Computed values

gas-phase dissociative ionization e⁻ + CF2=CH → CF2 + CH⁺ + 2 e⁻, parent molecule: 2,2-difluorovinyl radical by PBE0-D3(BJ)//ωB97X-D3(BJ) (remark: not checked against measurements) → thermochemical threshold Eth(0 K) 16.28 eV